Computed values

formula & system & functional & remark & result \\
\hline
bare SrO-terminated tetragonal SrTiO₃(001) after adsorption of 0.8 HBr per nm² & reaction HBr(g) → HBr(surface, split or whole), 1.21 nm² cell & rev-vdW-DF2//r2SCAN+rVV10 & not checked against measurements & mean reaction energy (from zero up to this coverage) -2.62 eV \\
initially bare Nb(110), after adsorbing 9.8 F per nm² & reaction 1/2 F2(g) → F(surface), 0.92 nm² cell & rev-vdW-DF2//r2SCAN+rVV10 & r2SCAN+rVV10 missed its lab check & mean reaction energy (from zero up to this coverage) -4.76 eV; mean reaction energy (from 6.5 per nm² up to this coverage) -4.70 eV \\
Rh(100) surface carrying 13.9 adsorbed fluorine atoms per nm², with no termination before adsorption & reaction HF(g) → F(surface) + 1/2 H2(g), 1.15 nm² cell & r2SCAN+rVV10 & this method missed its lab check; its electronic state is in doubt & mean reaction energy (from zero up to this coverage) 0.02 eV \\
initially bare cubic TaN(100), after adsorbing 10.4 F per nm² & reaction 1/2 F2(g) → F(surface), 0.77 nm² cell & RPBE//r2SCAN+rVV10 & not checked against measurements; r2SCAN+rVV10's magnetism here may be an artefact; the starting surface has a lower form & mean reaction energy (from zero up to this coverage) -4.10 eV; mean reaction energy (from 7.8 per nm² up to this coverage) -3.93 eV \\
initially bare 4H-SiC(112̄0) after adsorption of 11.2 Cl per nm² & reaction HCl(g) → Cl(surface) + 1/2 H2(g), 1.07 nm² cell & r2SCAN+rVV10 & this method missed its lab check on metals; a rebuilt layer, which a real surface needn't reach & mean reaction energy (from zero up to this coverage) -1.07 eV \\
(101̄0)-oriented β-phase Si₃N₄, starting from a bare surface, with 13.6 adsorbed H per square nanometer & reaction 1/2 H2(g) → H(surface), 1.32 nm² cell & rev-vdW-DF2//r2SCAN+rVV10 & not checked against measurements; a rebuilt layer, which a real surface needn't reach & mean reaction energy (from zero up to this coverage) -0.88 eV; mean reaction energy (from 9.1 per nm² up to this coverage) 0.28 eV \\
initially bare Cu(100), after adsorbing 11.8 S per nm² & reaction S(g) → S(surface), 1.01 nm² cell & RPBE//r2SCAN+rVV10 & r2SCAN+rVV10 missed its lab check; a rebuilt layer, which a real surface needn't reach & mean reaction energy (from zero up to this coverage) -3.60 eV \\
diamond(111), with one H on each top C atom, after adsorbing 9.1 O per nm² & reaction 1/2 O2(g) → O(surface), 0.88 nm² cell & rev-vdW-DF2//r2SCAN+rVV10 & r2SCAN+rVV10 missed its lab check on metals & mean reaction energy (from zero up to this coverage) -1.82 eV; mean reaction energy (from 2.3 per nm² up to this coverage) -1.87 eV \\
Al(100) surface carrying 12.6 adsorbed bromine atoms per nm², with no termination before adsorption & reaction HBr(g) → Br(surface) + 1/2 H2(g), 1.27 nm² cell & RPBE//r2SCAN+rVV10 & r2SCAN+rVV10 missed its lab check; a rebuilt layer, which a real surface needn't reach & mean reaction energy (from zero up to this coverage) -0.93 eV \\
hexagonal La₂O₃(0001), initially bare, with 3.3 O per nm² each replaced by 2 Cl & reaction O(surface) + Cl2(g) → 2 Cl(surface) + 1/2 O2(g), 1.20 nm² cell & rev-vdW-DF2//r2SCAN+rVV10 & not checked against measurements; a rebuilt layer, which a real surface needn't reach & mean reaction energy (from zero up to this coverage) -2.09 eV \\
initially bare InP(110), after adsorbing 8.2 O per nm² & reaction H2O(g) → O(surface) + H2(g), 1.47 nm² cell & rev-vdW-DF2//r2SCAN+rVV10 & r2SCAN+rVV10 missed its lab check on metals; a rebuilt layer, which a real surface needn't reach & mean reaction energy (from zero up to this coverage) -0.57 eV \\
GaN(101̄0) with one OH on each top Ga and one H on each top N, after adsorption of 4.1 HCl per nm² & reaction HCl(g) → HCl(surface, split or whole), 0.99 nm² cell & HSE06//r2SCAN+rVV10 & not checked against measurements; a rebuilt layer, which a real surface needn't reach & mean reaction energy (from zero up to this coverage) -0.97 eV; mean reaction energy (from 2.0 per nm² up to this coverage) -1.00 eV \\